First-principles data

gaseous SiF(OH)2, name: fluorodihydroxosilicon
functional: binary-encounter-Bethe (BEB) theory on Hartree-Fock orbitals with an ωB97M-V threshold
remark: not checked against measurements
Maxwellian-averaged ionization rate coefficient at an electron temperature of 2 eV: 1.4e-16 m³/s
Maxwellian-averaged ionization rate coefficient at an electron temperature of 3 eV: 9.7e-16 m³/s
Maxwellian-averaged ionization rate coefficient at an electron temperature of 5 eV: 6.2e-15 m³/s
Maxwellian-averaged ionization rate coefficient at an electron temperature of 10 eV: 3.6e-14 m³/s

gaseous BCl2(NEtMe), name: dichloro(ethylmethylamino)borane
functional: binary-encounter-Bethe (BEB) theory on Hartree-Fock orbitals with an ωB97M-V threshold
remark: not checked against measurements
Maxwellian-averaged ionization rate coefficient at an electron temperature of 2 eV: 2.9e-16 m³/s
Maxwellian-averaged ionization rate coefficient at an electron temperature of 3 eV: 2.6e-15 m³/s
Maxwellian-averaged ionization rate coefficient at an electron temperature of 5 eV: 1.9e-14 m³/s
Maxwellian-averaged ionization rate coefficient at an electron temperature of 10 eV: 1.1e-13 m³/s

gaseous NiCp(allyl), name: (allyl)(cyclopentadienyl)nickel
functional: binary-encounter-Bethe (BEB) theory on Hartree-Fock orbitals with an ωB97M-V threshold
remark: not checked against measurements; its ionization threshold is unsure; Hartree-Fock's electronic state may differ from DFT's
Maxwellian-averaged ionization rate coefficient at an electron temperature of 2 eV: 1.2e-15 m³/s
Maxwellian-averaged ionization rate coefficient at an electron temperature of 3 eV: 6.2e-15 m³/s
Maxwellian-averaged ionization rate coefficient at an electron temperature of 5 eV: 3.1e-14 m³/s
Maxwellian-averaged ionization rate coefficient at an electron temperature of 10 eV: 1.4e-13 m³/s

gaseous Ge(SiH3)3, name: tris(silyl)germanium
functional: binary-encounter-Bethe (BEB) theory on Hartree-Fock orbitals with an ωB97M-V threshold
remark: not checked against measurements
Maxwellian-averaged ionization rate coefficient at an electron temperature of 2 eV: 8.6e-16 m³/s
Maxwellian-averaged ionization rate coefficient at an electron temperature of 3 eV: 5.6e-15 m³/s
Maxwellian-averaged ionization rate coefficient at an electron temperature of 5 eV: 3.1e-14 m³/s
Maxwellian-averaged ionization rate coefficient at an electron temperature of 10 eV: 1.4e-13 m³/s